{"formula": "triclinic KMnTiS₃", "sg": "P1̄", "xc": "r²SCAN", "average volume of potassium atoms by Bader partitioning [Å³]": 20.9, "average volume of manganese atoms by Bader partitioning [Å³]": 11.9, "average volume of titanium atoms by Bader partitioning [Å³]": 10.1, "average volume of sulfur atoms by Bader partitioning [Å³]": 28.8}